Simulation summary

rev-vdW-DF2 gives cyclo[C(CH2CH3)CH2CH2CH2CH] adsorbed on Al/Ru-terminated RuAl(110) a zero-point energy change on adsorption of -0.05 eV, a net Bader charge on the adsorbate of -0.32 e, a work function change on adsorption (one adsorbate per 1.01 nm²) of -0.87 eV and a highest harmonic wavenumber of the adsorbate of 3019 cm-1.
rev-vdW-DF2 predicts that Al(CH3)BrCl adsorbed on Al-terminated D023-ZrAl3(110) has a zero-point energy change on adsorption of 0 eV, a net Bader charge on the adsorbate of -1.07 e, a work function change on adsorption (one adsorbate per 1.47 nm²) of 0.31 eV and a highest harmonic wavenumber of the adsorbate of 3006 cm-1.
rev-vdW-DF2 gives HCOOH adsorbed on Ir(100) a zero-point energy change on adsorption of 0.01 eV, a net Bader charge on the adsorbate of 0.03 e, a work function change on adsorption (one adsorbate per 1.19 nm²) of -0.69 eV and a highest harmonic wavenumber of the adsorbate of 3027 cm-1.
rev-vdW-DF2 gives N2 adsorbed on Al-terminated Ni2Al3(10-11) a zero-point energy change on adsorption of 0.05 eV, a net Bader charge on the adsorbate of -2.72 e, a work function change on adsorption (one adsorbate per 1.21 nm²) of 0.27 eV and a highest harmonic wavenumber of the adsorbate of 878 cm-1.